DFT results

We ran optB86b-vdW on r2SCAN geometries on Mn_V in hexagonal V2AlC (#194) and found that its magnetic moment on the Mn atom is 1.46 μ_B.